DFT results

With r2SCAN+rVV10 on rescaled PBEsol geometries, we obtain for a kink in a densely packed, square-faceted step of type A on the (111) facet of cubic Pt (space group Fm-3m) (calculated on vicinal (15 13 23) with 9.1 Å wide terraces and a kink–kink distance of 12.5 Å, no reconstruction) (remark: this method missed its lab check; run without spin, though a magnetic state lies lower) an estimated mean kink–kink distance for noninteracting thermal kinks at T = 25 °C of 130 nm.